DFT results

| compound | symmetry | case | method | remark | result | observed |
|---|---|---|---|---|---|---|
| orthorhombic RuCu<sub>3</sub>Al<sub>8</sub> intermetallic | C222 | - | LDA | - | lattice parameter along the a axis 4.869 angstrom; b 8.406 angstrom; c-axis length 8.471 angstrom | - |
| GeSi15 | Amm2 | B substituting for Si (site 10 of 11), 1 in 30 | LDA | doubtful: it includes the strain energy of another functional's geometry | substitution energy 0.80 eV | - |
| MoSeTe | P63mc | - | PBE+D3(BJ) | - | directionally averaged hole effective mass (harmonic mean) 1.081 m_e; Voigt–Reuss–Hill shear modulus 41.74 GPa; E<sub>VRH</sub> 99.40 GPa; elastic modulus C<sub>11</sub> 159.7 GPa; elastic modulus C<sub>12</sub> 34.50 GPa | - |
| trigonal Ga<sub>2</sub>Al<sub>2</sub>Te<sub>2</sub>SeS | P3m1 | - | PBE+D3(BJ) | - | electron band mass 0.17 m_e | - |
| monoclinic Ni<sub>2</sub>Cu<sub>3</sub>Al<sub>5</sub> intermetallic | Cm | - | PBEsol | - | lattice parameter along the a axis 11.80 angstrom; b 3.994 angstrom; c-axis length 6.653 angstrom; conventional unit-cell parameter β 123.0 degrees | - |
| rock-salt ZnO | Fm-3m | (110) surface, 6.1 Å film | PBE | - | valence band maximum below the vacuum level 5.24 eV | ZnO (P63mc): ionisation energy = 7.82 eV (photoemission threshold) |
| rhombohedral indium aluminum arsenide In<sub>3</sub>Al<sub>2</sub>As<sub>5</sub> | R3m | Mg-for-In substitution (site 2 of 3), 1 in 12 | r2SCAN+rVV10 | doubtful: it includes the strain energy of another functional's geometry | substitution energy 0.02 eV | - |
| Sr3CuFe2O6 | P4/mmm | neutral Sr vacancy (site 2 of 2), 48-atom cell | PBEsol | - | mean radial displacement of the defect's first coordination shell (positive outward) 0.104 angstrom; largest displacement of a host atom 0.189 angstrom | - |
| OsAl2 | I4/mmm | Cd substituting for Al, under -1.6% of biaxial strain in the (001) plane, 1 in 32 | PBEsol | doubtful | net μ<sub>spin</sub> per cell 0.406 μ_B; largest atomic spin magnetic moment 0.010 μ_B | - |
| orthorhombic molybdenum iron boride MoFe<sub>2</sub>B<sub>4</sub> | Immm | (001) slab, 6.3 Å film | PBEsol | - | work function Φ 4.66 eV | - |
| tetragonal barium zirconium titanium oxide Ba<sub>2</sub>ZrTiO<sub>6</sub> | P4mm | - | PBE | - | lattice parameter along the a axis 5.810 angstrom; c-axis length 4.249 angstrom; crystallographic density D<sub>x</sub> 5.902 g cm⁻³; average nearest-neighbour interatomic distance 2.159 angstrom; average distance d<sub>avg</sub> from Ba to the 12 nearest atoms 2.941 angstrom | - |
| cubic rubidium sodium hydride Rb<sub>3</sub>NaH<sub>4</sub> | Pm-3m | - | PBE | - | volume 24.6 Å³ per atom | - |
| rhombohedral potassium zinc phosphide K<sub>4</sub>ZnP<sub>2</sub> | R-3m | (11-20) slab, 8.4 Å film | PBE | doubtful: it includes the strain energy of another functional's geometry | specific surface energy 0.40 J/m2 | - |
| SiSSe | P3m1 | sheet, 1 layer | PBE+D3(BJ) | doubtful | valence band maximum below the vacuum level 5.56 eV | - |
| CsTlF3 | Fm-3m | - | HSE06@PBE | - | theoretical band-gap energy 2.86 eV | - |
| trigonal SnSi<sub>3</sub>C<sub>4</sub> | P3m1 | (11-20) slab, 6.4 Å film | HSE06 | - | E<sub>vac</sub> − E<sub>CBM</sub> 4.05 eV | - |
| β-Si<sub>3</sub>N<sub>4</sub> | P6<sub>3</sub>/m | neutral N self-interstitial, 28-atom cell, Si-rich | optB86b-vdW | doubtful: it includes the strain energy of another functional's geometry | defect formation energy 7.37 eV | - |
| trigonal HfSeS | P3m1 | Al-for-Hf substitution (site 1 of 2), 1 in 8 | HSEsol | doubtful | theoretical largest energy gap near the Fermi level 1.046 eV; net μ<sub>spin</sub> per cell 0.000 μ_B; largest atomic spin magnetic moment 0.000 μ_B | - |
| AgInI2 | I4/mcm | - | WC | - | theoretical band-gap energy 0.36 eV | - |
| In3AlGaN5 | Cm | - | r2SCAN | doubtful | directionally averaged hole effective mass (harmonic mean) 0.273 m_e | - |
| orthorhombic CuSeS | Pca2<sub>1</sub> | (100) slab, 6.0 Å film | PBE | - | density of states N(E) averaged over approximately E<sub>F</sub> ± 0.2 eV 0.878 states/eV per atom | - |
| monoclinic Al<sub>6</sub>As<sub>5</sub>P | Cm | (010) slab, 18.1 Å film | PBE | - | average nearest-neighbour interatomic distance 2.433 angstrom; z<sub>max</sub> − z<sub>min</sub> of the slab's atomic positions 16.58 angstrom; minimum interatomic distance 2.364 angstrom | - |
| Ti4CN3 | R-3m | neutral N vacancy (site 1 of 2), 32-atom cell, from the pure elements | optB88-vdW | doubtful: it includes the strain energy of another functional's geometry | defect formation energy 3.16 eV | - |
| Ag2CuSn | Pmn21 | (100) surface, 4.6 Å film | LDA | - | specific surface energy 0.96 J/m2 | - |